| Compound | Symmetry | System | Functional | Remark | Result |
|---|---|---|---|---|---|
| Si | - | C_{i} center, net charge +1, 1 unpaired e⁻, 1E20 defects/cc, free-carrier scattering omitted | HSE06 (partly with r2SCAN force constants) + T-matrix and Boltzmann transport | the same calculation in r2SCAN missed its lab check on dopants that give free carriers; leaves out scattering by the defect's spin or reorientation; from a small supercell, whose images affect the defect strongly | lattice thermal conductivity at 200 K 116 W/(m K); lattice thermal conductivity at 400 K 63.6 W/(m K); lattice thermal conductivity at 600 K 45.1 W/(m K) |
| isolated neutral Rb–Sr diatomic system | - | lowest state found, classical two-body scattering using the repulsive portion of V(R), COM collision energy | scalar-relativistic MP2 | not checked against measurements | momentum-transfer cross section (at 100 eV) 5.37 Å²; momentum-transfer cross section (at 300 eV) 3.13 Å²; momentum-transfer cross section (at 1000 eV) 1.58 Å²; momentum-transfer cross section (at 3000 eV) 0.823 Å² |
| W((CH3)3CN)2(CH3NCH2)(N(CH3)2) adsorbed on W(110) | - | - | rev-vdW-DF2 | - | net Bader charge on the adsorbate -1.61 e; work function change on adsorption (one adsorbate per 1.78 nm²) -1.29 eV; highest harmonic wavenumber of the adsorbate 3077 cm-1 |
| OH-terminated α-cristobalite SiO2(101) bearing 4.9 single Si–OH groups per square nanometer | - | Sn atom (in C6H20HfN3O3Sn; bonded to O and 3 N) of the adsorbed product of the step Hf-O-H* + Sn(NMe2)4 → Hf-O-Sn(NMe2)3* + HNMe2 (earlier: HfCl4 binds at O-H and loses Cl as HCl, then H2O replaces the grafted group's Cl with OH, releasing HCl (three times)), adsorbate coverage of 0.61 per nm² | r2SCAN+rVV10 | the product may have lower forms | bond length Sn-O 1.97 Å; shortest bond length Sn-N 2.00 Å; longest bond length Sn-N 2.11 Å; height above the adsorbate-free surface's top heavy atom 2.8 Å |
| amorphous HfO2 surface bearing 6.7 OH groups per nm² | - | reaction [C4H9S]* + HfCl4 → Cl* + [C4H9S]HfCl3 at a full inhibitor layer of butanethiol (bound by BuSH + OH* → C4H9S* + H2O; 3.3 per nm²), less one molecule per cell,, at a gas pressure of 10 Pa, in a 1.19 nm² simulation cell | transition-state theory on HSE06-D3(BJ)//r2SCAN+rVV10 | not checked against measurements; from a constrained structure, not a true saddle; one patch of a glass that a learned potential made; the constraint may raise the top; the separated products may be too high; with estimated vibrations | log10 of the net rate per site in s⁻¹, ignoring competing reactions (150 °C) -11.8; log10 of the net rate per site in s⁻¹, ignoring competing reactions (250 °C) -5.8; log10 of the net rate per site in s⁻¹, ignoring competing reactions (350 °C) -1.7 |
| titanium solute at the Σ7 CSL symmetric tilt boundary (321)[-111] in fcc iridium | - | solute replacing Ir at 1.4 Å from the GB plane, coverage of 1 atom per 0.83 nm² | DFT-r2SCAN | this method missed its lab check | segregation energy from a substitutional site in bulk Ir (negative if bound) 0.44 eV |
| monoclinic ZrO2 | P21/c | interstitial N, charge +2, spin 1/2, about C1 symmetry, nucleus: Zr with 7 O at 2.02 to 2.26 Å and 1 N at 2.61 Å, 2.61 Å from the atom with the most spin | PBEsol on HSE06 geometries | the isotropic part lacks core polarization | axial ⁹¹Zr hyperfine coupling b (A∥ = a + 2b) -1.14 MHz |
| free-standing (100)-cut membrane of rutile-structured SnO2 (P42/mnm) comprising 6 cationic layers | - | 2×1 cell, with 1 × (O replaced by 2 Cl) on each face per 30 Å² cell | r2SCAN+rVV10 | not checked against measurements | effective coordination number in cation layer 1 (counted from the surface, mean of both faces) 5.3; effective coordination number in cation layer 2 (counted from the surface, mean of both faces) 5.9; effective coordination number in cation layer 3 (counted from the surface, mean of both faces) 6.0 |
| Ru substituting for Al at the asymmetric 35.4° grain boundary (1 -4 1)/(-11 -4 5) (Σ27) in CsCl-type RuAl | - | lowest arrangement found, 7.06 antisite atoms per nm² | r2SCAN + Landauer transport | this method missed its lab check on pure metals' clean boundaries; includes any change in the boundary's own structure; without spin, though a magnetic state lies lower | specific resistance added to the clean boundary's 0.3 fΩ m² |
| polar orthorhombic (Pca21) Hf0.5Zr0.5O2 with La on 3.12% of the cation sites and Ta on 3.12% of the cation sites | - | stress-free, single Hf15Zr15LaTaO64 special quasirandom structure, lowest-barrier path found without constraints for polarization reversal in 32 formula units | DFT-PBEsol | not checked against measurements | switching barrier 47.1 meV per formula unit |
| amorphous In-Ga-O with In:Ga = 2:1 | - | O atom (bonded to 2 In and 1 Ga; 2.68 Å from the defect) at interstitial H (charge -1; as H on metal; nearest metals In at 1.8 Å, In at 2.2 Å, Ga at 2.3 Å, In at 2.6 Å and Ga at 3.5 Å) | DFT-r2SCAN | such values missed their lab check; a learned potential made the glass; usually not the lowest form at this charge | quadrupole coupling C_Q of ¹⁷O 5.73 MHz; field-gradient asymmetry η 0.71 |
| the aqueous cleavage of the Si-O bond of Si((CH2)3NH2)(OH)2-OSiH3 (a cluster model of a low-k film or a silane's monolayer) by HF | - | 3 further explicit waters, etchant at 1 mol/L, associative path | r2SCAN-D4/SMD//B3LYP-D4 | this method missed its lab check | Gibbs energy of the reactant complex relative to the separated reactants (25 °C) -27.8 kJ/mol; Gibbs energy of the first transition state relative to the separated reactants (Si-F forms, 25 °C) 19.0 kJ/mol; Gibbs energy of the intermediate relative to the separated reactants (adduct, 25 °C) 10.8 kJ/mol; Gibbs energy of the second transition state relative to the separated reactants (Si-O breaks, 25 °C) 26.7 kJ/mol; Gibbs energy of the product complex relative to the separated reactants (25 °C) -11.1 kJ/mol |
| N on O's site in amorphous In-Ga-Zn oxide (In:Ga:Zn = 1:1:2) | - | at an O site originally bonded to Zn at 1.98 Å, In at 2.11 Å, Zn at 2.13 Å, In at 2.21 Å | DFT-HSE06 | a learned potential made the glass; not checked against measurements, and a related check on crystals missed; a single hole may be bound too weakly; one site in one model | transition level below conduction band (+1/0) 0.68 eV; transition level below conduction band (0/-1) 1.05 eV; transition level above valence band (+1/0) 1.71 eV; transition level above valence band (0/-1) 1.35 eV |
| β-Si3N4 | - | Al_{Si}–O_{i}, charge 0, spin 1/2, about C1 symmetry, nucleus: Si with 4 N at 1.73 to 1.74 Å, 3.29 Å from the atom with the most spin | r2SCAN on HSE06 geometries | the isotropic part lacks core polarization | isotropic ²⁹Si hyperfine coupling a 15.6 MHz; axial ²⁹Si hyperfine coupling b (A∥ = a + 2b) -0.50 MHz |
| ScCl3 + Al(C2H5)3 → Sc(C2H5)Cl2 + Al(C2H5)2Cl (gas-phase ligand exchange) | - | - | PBE0-D3(BJ)//ωB97X-D3(BJ) | not checked against measurements | reaction enthalpy at 298 K 21.0 kJ/mol |
| polar orthorhombic (Pca21) HfO2 with Ce on 6.25% of the cation sites | - | (111) film at -3% biaxial strain, one quasi-random Hf30Ce2O64 cell, single domain, axis 1 the long one and 3 along the polarization as counted from fluorite | DFT-r2SCAN | not checked against measurements | piezoelectric constant e33 -1.87 C/m²; piezoelectric constant e31 -1.31 C/m²; piezoelectric constant e32 -1.60 C/m²; piezoelectric constant e15 -0.11 C/m²; piezoelectric constant e24 0.78 C/m² |
| isolated neutral Tc–Ir diatomic system | - | lowest-lying state found, rV(r)/(Z_1Z_2) in atomic units | scalar-relativistic r2SCAN | not checked against measurements; r2SCAN's free Tc atom has a configuration that isn't the lowest in CCSD(T); lacks spin-orbit coupling, which matters here | screening function (1.8 Å apart) -4.04e-05; screening function (2 Å apart) -0.000144 |
| gas-phase dissociation InCl2(NMe2) → InCl2 + NMe2 | - | - | CCSD(T)//ωB97X-D3(BJ) | not checked against measurements | bond dissociation energy at 0 K 2.48 eV |
| fragmentation of an isolated Pt(CO)2(NH3) molecule into Pt(CO)(NH3)⁻ and CO upon electron attachment | - | - | ωB97M-V//ωB97X-D3(BJ) | not checked against measurements | thermochemical threshold energy at 0 K 0.32 eV |
| gaseous P(OMe) | - | name: methoxophosphorus | binary-encounter-Bethe (BEB) theory on Hartree-Fock orbitals with an ωB97M-V threshold | not checked against measurements | peak total electron-impact ionization cross section 7.60 Å²; electron energy at the peak of the ionization cross section 74 eV |
| WC-type MoP | - | r2SCAN-optimized geometry | r2SCAN + Boltzmann transport with a constant relaxation time | this method missed its lab check on Hall coefficients for a constant mean free path; the mean Hall coefficient's sign depends on the scattering that is assumed | ordinary weak-field Hall coefficient at 295 K (negative if electron-like) (field along a) 1.00 ×10⁻¹⁰ m³/C; ordinary weak-field Hall coefficient at 295 K (negative if electron-like) (field along c) -3.25 ×10⁻¹⁰ m³/C; ordinary weak-field Hall coefficient at 295 K (negative if electron-like) (averaged over directions) -0.415 ×10⁻¹⁰ m³/C |
| non-crystalline InGaZnO4 | - | O atom (bonded to 1 In, 1 Ga and 1 Zn; 3.05 Å from the defect) at interstitial H (charge -1; as H on metal; nearest metals Zn at 1.6 Å, Zn at 1.7 Å, Ga at 2.5 Å, Ga at 2.8 Å and In at 3.5 Å) | HSE06 on r2SCAN geometries | such values missed their lab check; a learned potential made the glass; usually not the lowest form at this charge; includes a lasting rearrangement of the glass | quadrupole coupling C_Q of ¹⁷O 3.94 MHz |
| dimerized (100) face of Si0.5Ge0.5 (2×1 reconstruction, every dimer atom singly H-terminated) | - | reaction Si-H* + BuSH → Si-SBu* + H2 (BuSH = butanethiol), at a gas pressure of 10 Pa, in a 1.22 nm² simulation cell | transition-state theory on HSE06-D3(BJ)//r2SCAN+rVV10 | r2SCAN+rVV10 missed its lab check on sticking probabilities; one random arrangement of the alloy | log10 of the net rate per site in s⁻¹, ignoring competing reactions (150 °C) -13.7; log10 of the net rate per site in s⁻¹, ignoring competing reactions (250 °C) -11.2; log10 of the net rate per site in s⁻¹, ignoring competing reactions (350 °C) -9.5; log10 of the net rate per site in s⁻¹, ignoring competing reactions (450 °C) -8.2 |
| AlB2-type HfB2 | P6/mmm | r2SCAN structure | LAK + Boltzmann transport with a constant mean free path | the same calculation in r2SCAN missed its lab check | apparent carrier density from the size of the mean Hall coefficient at 295 K 0.461 ×10²² cm⁻³; Hall mobility at 295 K per nm of mean free path 6.39 cm²/(V s) |
| bare Cu(111) surface | - | C atom (bonded to H and 2 C; one of 4 alike) of intact adsorbed MgCp2, adsorbate coverage of 1.14 per nm² | RPBE ΔSCF on r2SCAN+rVV10 geometries | its lab check passed, but had no case like this; partly dissociated, with a bond stretched by over 18%; at best metastable, as a reacted form is lower | core-level C 1s binding energy (from the Fermi level, calibrated to one measured line) 283.79 eV |
| glassy Si2N2O | - | one Ne atom | PBE0-D3(BJ) on r2SCAN+rVV10 geometries | not checked against measurements; a learned potential made the glass | solution energy at the lowest site (from the free gas, negative if bound, median over 5 cells) 0.02 eV |
| SiHCl3 + HN(CH3)2 → SiHCl2N(CH3)2 + HCl (gas-phase protonolysis) | - | - | transition-state theory with Eckart tunneling on r2SCAN-D4//ωB97X-D3(BJ) | the same calculation in ωB97M-V missed its lab check on rates | log10 of the rate constant in cm³ molecule⁻¹ s⁻¹ (100 °C, high-pressure limit) -16.4; log10 of the rate constant in cm³ molecule⁻¹ s⁻¹ (200 °C, high-pressure limit) -16.0; log10 of the rate constant in cm³ molecule⁻¹ s⁻¹ (300 °C, high-pressure limit) -15.8; log10 of the rate constant in cm³ molecule⁻¹ s⁻¹ (400 °C, high-pressure limit) -15.6 |
| Al3Sc | - | densely packed, square-faceted A step on the (111) facet, L12 structure, unreconstructed, one layer high, from the vicinal (112) surface with terraces 6.7 Å wide, second lowest-energy edge termination in PBEsol at midway chemical potentials, whose least coordinated atom is Al with 7 neighbours, with 0.33 fewer Sc atoms per period than the crystal and its terraces would have, for the Sc atom with 9 neighbours within 3.46 Å | DFT-PBEsol | - | outward displacement from the bulk site (normal to the vicinal surface) -0.04 Å; mean change in its bond lengths from the bulk -1.3 %; centre of its occupied d states (relative to the Fermi level) -1.51 eV |
| interstitial H near the interface of HfO2/SiO2 on Si(110) | - | 1.7 Å into the amorphous HfO2 from interface 3, the second interface of SiO2 with HfO2, bonded to 1 O at charge +1, bonded to 2 Hf at charge -1 | DFT-HSE06 | one site in one model; shallow levels aren't counted | stable charge across the gap of Si 1 e |
| cyclopentadiene adsorbed on Pt(111) | - | - | detailed balance with unit sticking on optB88-vdW//rev-vdW-DF2 | the same calculation in rev-vdW-DF2 missed its lab check on binding energies | log10 of the desorption rate constant in s⁻¹ (200 °C) -4.6; log10 of the desorption rate constant in s⁻¹ (300 °C) -0.6; log10 of the desorption rate constant in s⁻¹ (400 °C) 2.3 |
| gas-phase dissociative ionization e⁻ + V(NEtMe) → V⁺ + NEtMe + 2 e⁻ | - | - | PBE0-D3(BJ)//ωB97X-D3(BJ) | not checked against measurements | thermochemical threshold energy at 0 K 9.64 eV |
| Ni_5 cluster on the clean distorted cubic TaN(100) surface | - | most favorable stacked or standing-up configuration | DFT-PBEsol | a soft, vacancy-free slab, unlike the real crystal | shortest Ni-Ni distance within the cluster 2.31 Å; shortest distance to a surface N atom 1.84 Å; net Bader charge on the cluster -0.45 e; net Hirshfeld spin moment on the cluster 0.0 μB; adhesion energy against the free cluster frozen in this shape (positive if bound) 10.11 eV |